At the RPBE-D3//r²SCAN+rVV10 level, HfCl4 on fluorinated α-Al2O3(1-102) (8.2 terminal and 8.2 bridging F per nm²) (non-dissociative adsorption, θ = 0.82 nm⁻²) (remark: not checked against measurements; partly dissociated, with a bond stretched by over 18%; the surface is metastable, as it has a lower form; at best metastable, as a reacted form is lower in r2SCAN+rVV10; a bond of the surface opens) shows an adsorption energy (negative if bound) of -1.29 eV.
According to ωB97M-V//ωB97X-D3(BJ), the removal of one bromine atom from an isolated WOBr4 molecule to leave WOBr3 (remark: not checked against measurements) has a bond cleavage energy at 0 K of 1.86 eV.
According to DFT-r2SCAN, a Ga-for-Al substitution in AlN (defect charge of 0) has a ⟨q_Bader⟩ over 3 N atoms at 1.9 Å from the defect centre of -2.21 e, a Bader partial charge q on one nitrogen atom lying 2.0 Å from the defect center of -2.22 e, a ⟨q_Bader⟩ over 11 Al atoms at 3.1 Å from the defect centre of 2.41 e and a Bader partial charge q on one nitrogen atom lying 3.1 Å from the defect center of -2.41 e.
At the r²SCAN+rVV10 level, a vacuum-separated HfO2 (-101) slab containing 8 cation layers and constructed from the monoclinic structure (space group P21/c) (surface loading of 5 H2O for every 35 Å² of each face) (remark: not checked against measurements; some molecules are loosely bound and turn easily; sensitive to the arrangement of H) shows an effective coordination number CN_eff for cation plane 1, starting from the termination with the higher vacuum level of 6.6, an effective coordination number CN_eff for cation plane 2, starting from the termination with the higher vacuum level of 6.8, an effective coordination number CN_eff for cation plane 3, starting from the termination with the higher vacuum level of 6.7, an effective coordination number CN_eff for cation plane 4, starting from the termination with the higher vacuum level of 6.8, an effective coordination number CN_eff for cation plane 5, starting from the termination with the higher vacuum level of 6.8 and an effective coordination number CN_eff for cation plane 6, starting from the termination with the higher vacuum level of 6.7.
At the PBE0-D3(BJ)/SMD//B3LYP-D4 level, the aqueous cleavage of the Ti-N bond of Ti(OOH)(OH)2-NHTi(OH)3 (a cluster model of titanium nitride in peroxide) by HF with H3O⁺ (3 further explicit waters, etchant at 1 mol/L, its parts already together, a path on which the metal first binds the new group) (remark: this method missed its lab check; includes the metal's uptake of water; the metal may hold too few waters; forms with a further bridge, which can be much lower, were left out) shows a Gibbs free energy of association of the separated reactants into the reactant complex at 25 °C of -17.8 kJ mol⁻¹, a G_rel of the Ti–F bond-forming, H-transfer transition state TS1 (25 °C, zero at separated reactants) of 5.4 kJ mol⁻¹, a G_rel of the intermediate after coordination of a new non-water ligand to the metal and before bond cleavage (25 °C, reference: separated reactants) of -49.3 kJ mol⁻¹ and a relative Gibbs energy of the post-reaction complex (25 °C, separated reactants as zero) of -90.1 kJ mol⁻¹.
At the r²SCAN+rVV10//rev-vdW-DF2 level, cyclo[CH(O)CHCH2CH2CHCH] adsorbed on Rh(211) (remark: the same calculation in rev-vdW-DF2 missed its lab check; the slab's lower magnetic state isn't used) shows a formation energy relative to H2O(g), CH4(g) and H2(g) of 5.59 eV.
At the DFT-r2SCAN level, a pair made of a Li-for-Zn substitution and an In monovacancy in InGaZnO4 (P2/m, no. 10) (ordered cation arrangement, at the In site with 6 O nearest neighbours, mean distance 2.19 Å, net magnetization 2 μB in charge state 0 and 1 μB in charge state -1) (remark: the same atoms are lower as another defect; from an extrapolated curve; such barriers missed their lab check, and real ones can be far lower) shows an E_b (Marcus), electron capture, q = 0 of 0.55 eV, a classical h⁺ capture barrier (CCD curve crossing, q_initial = -1) of 0.02 eV and a ΔE_b for h⁺ capture (Marcus), initial charge state -1 of 0.03 eV.
According to DFT-r2SCAN, the 30° Shockley partial on (0001) in SiC (P63mc, no. 186) (4H polytype, Burgers vector 1/3⟨1-100⟩, line along ⟨11-20⟩, glide plane (0001), core structure: glide set, with its core atoms paired along the line, dipole array with cores 17 Å apart) (remark: not checked against measurements) has a shortest Si–C bond in the Si dislocation core of 1.83 angstrom, a maximum Si–C bond length at the Si core of 1.99 angstrom and a Si–Si bond distance in the Si core of 2.36 angstrom.
According to RPBE//rev-vdW-DF2, the reaction CH* → C* + H* on Mo/Si-terminated tetragonal MoSi2(110) (remark: not checked against measurements) has a reaction energy at infinite separation of the adsorbed species of 0.94 eV.
According to r²SCAN+rVV10, the reaction Ru(tmm)(CO)3 → Ru(tmm)(CO)2* + CO (Ru(tmm)(CO)3 = tricarbonyl(trimethylenemethane)ruthenium) at a full inhibitor layer of butyltrihydroxysilane (bound by Si(nBu)(OH)3 + NH2* → SiC4H11O3* + NH3; 3.4 per nm²), less one molecule per cell, on NH2/NH-terminated amorphous Si3N4 (4.3 NH2/nm², 4.3 NH/nm²) (lateral cell area: 1.16 nm²) (remark: one patch of a glass that a learned potential made; the reference layer relaxed to a lower form; the slab has a lower form) has a Ru–N distance of the forming or breaking bond in the activated complex of 2.93 angstrom and a Ru–C distance of the forming or breaking bond in the activated complex of 2.81 angstrom.
According to RPBE//rev-vdW-DF2, TiH(NH2)Cl on N/Ti-terminated TiN(100) (remark: the same calculation in rev-vdW-DF2 missed its lab check) has a ΔE_form (ref. Ti(s), HCl(g), NH3(g), H2(g)) of -2.39 eV.
According to CCSD(T)//ωB97X-D3(BJ), electron-induced heterolytic cleavage of gas-phase WO into the W cation and the O anion (remark: not checked against measurements; some of this molecule's thresholds have a large triples correction; includes a large, rough spin-orbit shift; a ground state's spin is unsure) has a 0 K thermochemical limit for the reaction of 13.65 eV.
According to transition-state theory on r²SCAN+rVV10, the reaction C5H13O2Si* + H2O → C5H14O3Si + H* at a full inhibitor layer of trimethoxy(propyl)silane (bound by Si(nPr)(OMe)3 + H* → SiC5H13O2* + CH4O; 2.0 per nm²) on amorphous TiO2 with 4.1 OH/nm² (at a gas pressure of 10 Pa, in a 1.46 nm² simulation cell) (remark: this method missed its lab check on layers' densities and losses; one patch of a glass that a learned potential made; the loss may only thin the layer; the reference surface relaxed to a lower form) has a log₁₀ of the net reaction rate per surface site (s⁻¹) at 150 °C, side reactions ignored of -9.7, a log₁₀ of the net reaction rate per surface site (s⁻¹) at 250 °C, side reactions ignored of -8.0, a log₁₀ of the net reaction rate per surface site (s⁻¹) at 350 °C, side reactions ignored of -6.8 and a log₁₀ of the net reaction rate per surface site (s⁻¹) at 450 °C, side reactions ignored of -5.9.
According to B2GP-PLYP-D3(BJ)//ωB97X-D3(BJ), the gas-phase dissociative electron attachment e⁻ + AsHBr2 → AsBr2 + H⁻ (remark: not checked against measurements) has a 0 K thermochemical limit for the reaction of 2.14 eV.
According to RPBE//r²SCAN+rVV10, the reaction N(g) → N(surface) on initially bare Cu(110), after adsorbing 11.2 N per nm² (0.72 nm² cell) (remark: r2SCAN+rVV10 missed its lab check; a rebuilt layer, which a real surface needn't reach) has an average reaction energy from zero to this coverage of -3.79 eV.
According to rev-vdW-DF2, CH2C(CH)CH2* on Al-terminated RuAl(100) has an adsorbate net charge from Bader charge analysis of -2.20 e, a ΔΦ (after minus before adsorption) at one adsorbate per 1.07 nm² of 0.33 eV and a largest harmonic frequency of the adsorbed species of 3055 cm-1.
At the transition-state theory on optB88-vdW//r²SCAN+rVV10 level, tricarbonyl(cycloheptatriene)molybdenum adsorbed on a full inhibitor layer of butylphosphonic acid (bound by BuPO3H2 + OH* → PC4H10O3* + H2O; 3.4 per nm²) on amorphous SiO2 with 4.1 OH/nm² (lateral cell area: 1.45 nm²) (remark: not checked against measurements; one patch of a glass that a learned potential made; the slab has a lower form; with estimated vibrations) shows an Arrhenius E_a for molecular desorption at 250 °C of 0.75 eV, a log10 of the rate coefficient for molecular desorption in s⁻¹ at 150 °C of 9.0, a log10 of the rate coefficient for molecular desorption in s⁻¹ at 250 °C of 10.7 and a log10 of the rate coefficient for molecular desorption in s⁻¹ at 350 °C of 11.8.
According to ωB97M-V//ωB97X-D3(BJ), gaseous Ru(SiH3)Cl3 (remark: a species has a lower, rearranged form) has an E(singlet) − E(triplet) of 10.1 kJ mol⁻¹.
At the transition-state theory with Eckart tunneling on ωB97M-V//ωB97X-D3(BJ) level, the gas-phase silylation Pt(CH3)3Cp + SiH4 → Pt(SiH3)(CH3)3 + CpH (remark: not checked against measurements) shows a log10 k at 100 °C (high-pressure limit, k in cm³ molecule⁻¹ s⁻¹) of -34.4, a log10 k at 200 °C (high-pressure limit, k in cm³ molecule⁻¹ s⁻¹) of -30.2, a log10 k at 300 °C (high-pressure limit, k in cm³ molecule⁻¹ s⁻¹) of -27.4 and a log10 k at 400 °C (high-pressure limit, k in cm³ molecule⁻¹ s⁻¹) of -25.4.
At the r²SCAN+rVV10 level, In/Ta co-substituted Hf0.5Zr0.5O2 (monoclinic, P21/c) with cation fractions of 6.25% and 6.25%, respectively (fully relaxed Hf14Zr14In2Ta2O64 supercell, one special quasi-random structure) (remark: not checked against measurements) shows a B_H of 176 GPa and a shear modulus G (VRH) of 95 GPa.
According to r²SCAN+rVV10, bis(ethylcyclopentadienyl)ruthenium adsorbed on a full inhibitor layer of aniline (bound by aniline → C6H6N* + ½ H2; 1.9 per nm²) on pristine Ru(0001) (lateral cell area: 1.57 nm²) has a minimum interatomic distance between H of the adsorbed molecule and Ru of the substrate surface of 2.76 angstrom, a precursor Ru height above the top non-hydrogen atom of the undisturbed layer of 3.2 angstrom and a sum of the Bader net atomic charges over the adsorbed molecule of -0.05 e.
At the DFT-r2SCAN level, Cu diffusing interstitially in Ta (Im-3m, no. 229) shows a Bader charge on Cu in the most stable configuration of -1.14 e, a m_Cu, lowest-energy state of 0.0 μB, a ΔV_rel (ground state) of 18.7 Å³ and a shortest Cu-Ta distance in the lowest-energy state of 2.25 angstrom.
At the LAK on r²SCAN geometries level, a Zn atom (bonded to 4 O at 1.88 to 2.02 Å) in amorphous In-Ga-Zn-O (In:Ga:Zn = 3:1:1) (defect-free quenched configuration #3) (remark: such values missed their lab check; a learned potential made the glass) shows a C_Q(⁶⁷Zn) of 20.7 MHz.
At the rev-vdW-DF2//r²SCAN+rVV10 level, the etch step *MoOF3 + *F → MoOF4(g) (the Mo is an adatom, and takes F from the terrace) on F-covered Mo(110) (8.0 F atoms per nm² on the terrace) (lateral cell area of 1.12 nm²) (remark: not checked against measurements; a higher saddle may lie on the way; the reference surface isn't in its lowest form) shows an activation energy of 0.82 eV, a reverse barrier height referenced to the adsorbed products of 0.49 eV and an effective activation energy E_a,eff (largest uphill climb from any state to a later one, desorption included) of 3.25 eV.